First-principles data

1. undercoordinated Si atom with three C neighbours near the interface of 4H-SiC/SiO2 on the polar faces of the 4H-SiC, 0.8 Å into the 4H-SiC from interface 1, the Si face, (0001), of 4H-SiC against SiO2, total charge 0, reaction: Si• + H2S → Si-SH + H: HISS + transition-state theory with a kT/h prefactor (remark: one path at one site in one model; more than one step, with one saddle converged; not checked against measurements) log10 of the zero-point-corrected forward rate per second (at 125 °C) -6.0, log10 of the zero-point-corrected forward rate per second (at 400 °C) 2.0
2. O vacancy near the interface of SiO2-on-Si(001) (structure model 3), 0.9 Å into the Si from interface 1, total charge 0, reaction: among the atoms of Si-Si + NH3, a step that breaks N-H and forms Si-H: HISS + transition-state theory with a kT/h prefactor (remark: one path at one site in one model; a more direct path may be much lower; not checked against measurements) log10 of the zero-point-corrected forward rate per second (at 125 °C) 9.9, log10 of the zero-point-corrected forward rate per second (at 400 °C) 11.4, log10 of the zero-point-corrected reverse rate per second (at 125 °C) 1.5, log10 of the zero-point-corrected reverse rate per second (at 400 °C) 6.4
3. non-defective Hf-O bond near the HfO2-on-Ge(001) interface, 1.8 Å into the amorphous HfO2 from interface 1, the upper (001) face of Ge against HfO2, total charge 0, reaction: among the atoms of Hf-O + HF, a step that breaks O-Hf, O-Hf, O-Hf, O-Hf, Hf-O and O-H and forms O-Hf and O-H: RPBE + transition-state theory with a kT/h prefactor (remark: one path at one site in one model; a more direct path may be much lower; not checked against measurements) log10 of the zero-point-corrected forward rate per second (at 125 °C) -9.9, log10 of the zero-point-corrected forward rate per second (at 400 °C) -0.3, log10 of the zero-point-corrected reverse rate per second (at 125 °C) -15.0, log10 of the zero-point-corrected reverse rate per second (at 400 °C) -3.4
4. threefold-coordinated Si atom bonded to two N and one O, close to the Si4O5N2/Si(001) interface, 1.9 Å into the amorphous Si4O5N2 from interface 1, total charge 0, reaction: Si• + H2S → Si-SH + H: RPBE + transition-state theory with a kT/h prefactor (remark: one path at one site in one model; no saddle lies above both ends; not checked against measurements) log10 of the zero-point-corrected forward rate per second (at 125 °C) 5.9, log10 of the zero-point-corrected forward rate per second (at 400 °C) 9.0
5. a Si dangling bond (backed by three Si) near the interface of HfSiO4 on Si(001), 0.5 Å into the Si from interface 2, the lower (001) face of Si against HfSiO4, total charge 0, reaction: Si-H + HF → Si-F + H2: RPBE + transition-state theory with a kT/h prefactor (remark: one path at one site in one model; not checked against measurements) log10 of the zero-point-corrected forward rate per second (at 125 °C) -1.8, log10 of the zero-point-corrected forward rate per second (at 400 °C) 4.4, log10 of the zero-point-corrected reverse rate per second (at 125 °C) -9.4, log10 of the zero-point-corrected reverse rate per second (at 400 °C) 0.0
6. missing O atom near the interface of an Al2SiO5 film on GaN(0001), 5.0 Å into the amorphous Al2SiO5 from interface 1, the Ga face, (0001), of GaN against Al2SiO5, total charge 0, reaction: the O vacancy + H2 → 2 H on its cations: r2SCAN + transition-state theory with a kT/h prefactor (remark: one path at one site in one model; may include a change elsewhere in the stack; not checked against measurements) log10 of the zero-point-corrected forward rate per second (at 125 °C) -9.0, log10 of the zero-point-corrected forward rate per second (at 400 °C) 0.2, log10 of the zero-point-corrected reverse rate per second (at 125 °C) -16.3, log10 of the zero-point-corrected reverse rate per second (at 400 °C) -4.1
7. Si dangling bond back-bonded to three Si atoms near the HfO2/Si(001) interface, 0.7 Å into the Si from interface 2, the lower (001) face of Si against HfO2, total charge 0, reaction: Si-H + HF → Si-F + H2: HSE06 + transition-state theory with a kT/h prefactor (remark: one path at one site in one model; not checked against measurements) log10 of the zero-point-corrected forward rate per second (at 125 °C) -5.8, log10 of the zero-point-corrected forward rate per second (at 400 °C) 2.1, log10 of the zero-point-corrected reverse rate per second (at 125 °C) -16.0, log10 of the zero-point-corrected reverse rate per second (at 400 °C) -4.0